diamond cubic Si (space group Fd3̄m), S_Si–V_Si complex, charge +1, spin 1/2, about Cs symmetry, nucleus: Si with 4 Si at 2.35 to 2.36 Å, 3.81 Å from the atom with the most spin by PBEsol on HSE06 geometries (remark: the isotropic part lacks core polarization) => isotropic ²⁹Si hyperfine parameter A_iso -18.7 MHz, b(²⁹Si) (A∥ = a + 2b) -4.28 MHz